Crystal & Symmetry & Method & Result \\
\hline
V4Te3Se5 & Pm & SevenNet-l3i5 (machine-learned potential) & formation energy -0.48 eV/atom \\
Rb$_2$PbSn$_2$Se$_4$ & C2/m, monoclinic & PET-OMat-S (machine-learned potential) & lowest optical phonon at the zone centre (negative if imaginary) 26.56 cm⁻¹ \\